First-principles data

Task: estimate the r2SCAN result for ScBeSi [P6$_{3}$/mmc, no. 194].
Answer: mass per unit volume 3.01 g cm⁻³, energy relative to the most stable decomposition products -32 meV per atom, E$_{coh}$ 4.79 eV/atom and electronic density of states at the Fermi level N(E$_{F}$) 0.41 per eV per atom